Computed values

Calculations on the reaction PH3(g) → PH2* + H* (dissociative adsorption) at the two atoms of one dimer (bare Ge and bare Ge) on bare Ge(001)-(2×1) surface, biaxial strain +1.5% (surface supercell of 2.64 nm²) with r2SCAN+rVV10 yield a length of the new P-Ge bond in the product of 2.34 Å and a length of the new H-Ge bond in the product of 1.54 Å.